{"compound": "Al2 Co1 Ni1(110)", "space_group": "P4/mmm, tetragonal", "system": "4.1 Å film", "method": "PBE", "mean nearest-neighbor separation [Å]": 2.473, "film thickness (nucleus to nucleus) [Å]": 2.188, "minimum atomic pair distance r_min [Å]": 2.469}
{"compound": "In1 N2 Sc1(110)", "space_group": "P4/mmm, tetragonal", "system": "9.1 Å film", "method": "PBEsol", "mean nearest-neighbor separation [Å]": 2.215, "film thickness (nucleus to nucleus) [Å]": 6.945, "minimum atomic pair distance r_min [Å]": 2.143}